DFT results

At the HSE06 hybrid DFT level, Li₃Cu₂Al₃Se₆I₂ (space group I4̄3m) shows a calculated band gap of 2.95 eV. At the evGW0 level, ordered Mg₀.₇₅Zn₀.₂₅O (space group Pm3̄m) shows a calculated band gap of 5.47 eV.